Calculated properties

Task: estimate the PET-OMat-S (machine-learned potential) result for Rh$_4$PdNiS$_8$ [F$\bar{4}$3m, no. 216].
Answer: mean atomic volume 17.0 Å³ per atom

Task: estimate the DFT (r2SCAN) result for cubic TiBaO$_3$ (ε$_{biax}$ = +1.6% in the (001) plane, all other strains zero).
Answer: ⟨σ$_∥$⟩ (tension positive) 6.226 GPa

Q: What does DFT-PBE give for Al$_6$Co$_2$Pt [P4/mmm, no. 123] (at 6 GPa)?
A: The calculated E$_{gap}$ is 0.00 eV.

Q: What does DFT-PBEsol give for ZnHg$_3$S$_2$Se$_2$ [Cm, no. 8]?
A: The enthalpy of formation is -0.30 eV per atom.